First-principles data

monolayer GeSe on Sn(100)
functional: r2SCAN+rVV10 with HSE06 band edges
remark: this method failed a lab check: a barrier's change between two contacts, against spectra
Schottky barrier to the conduction band: 0.896 eV
Schottky barrier to the valence band: 0.974 eV

Ag(111) on top of KLaTe$_2$(10$\bar{1}$4)
functional: r2SCAN+rVV10 with HSE06 band edges
remark: this method failed a lab check: a barrier's change between two metals on one substrate
Schottky barrier to the conduction band: 0.44 eV
Schottky barrier to the valence band: 1.52 eV

SrHCl(001)/ZnGa$_2$O$_4$(100) interface
functional: r2SCAN+rVV10 with HSE06 band edges
valence band lineup (film measured from the substrate): 1.09 eV
conduction band lineup (film measured from the substrate): 1.72 eV

WSSe monolayer (S side down) supported on Ni(111)
functional: r2SCAN+rVV10 with HSE06 band edges
remark: this method failed a lab check: a barrier's change between two contacts, against spectra
Schottky barrier to the conduction band: 0.717 eV
Schottky barrier to the valence band: 1.213 eV

Y$_2$SiO$_5$(20$\bar{1}$) deposited on BaAu$_2$O$_4$(112)
functional: r2SCAN+rVV10
ideal work of separation: 1.45 J m-2
shortest film–substrate distance: 1.99 Å
interface dipole Δ: -0.29 eV

PtSi on top of c-BN(110)
functional: r2SCAN
γ$_{int}$: 3.10 J m-2

PdAs2 on BP(001)
functional: r2SCAN with HSE06 band edges
remark: this method failed its lab check
Schottky barrier to the conduction band: 0.70 eV
Schottky barrier to the valence band: 1.25 eV

Ag(111) on ZnAl$_2$O$_4$(001)
functional: r2SCAN+rVV10
equilibrium interfacial distance d$_0$: 2.57 Å

CeO$_2$(110) deposited on ZrSe$_3$(001)
functional: r2SCAN+rVV10
ideal work of separation: 0.45 J m-2
shortest film–substrate distance: 3.42 Å
interface dipole Δ: 0.03 eV

In0.3125Al0.5625Ga0.125P/In0.1875Al0.8125P on GaAs(001)
functional: HSE06+SOC
conduction band lineup (second layer measured from the first layer): -0.159 eV
valence band lineup (first layer measured from the second layer): 0.114 eV
calculated bandgap of the first layer: 2.083 eV
calculated bandgap of the second layer: 2.039 eV

Tl(0001) deposited on TiO$_2$(100) (P4$_2$/mnm)
functional: r2SCAN+rVV10
remark: this method failed a lab check: work of separation
ideal work of separation: 0.57 J m-2

La$_3$Ru/a-ZrO$_2$ interface
functional: r2SCAN
remark: a learned potential made the glass; this method failed a lab check: effective work function on HfO₂
EWF: 3.587 eV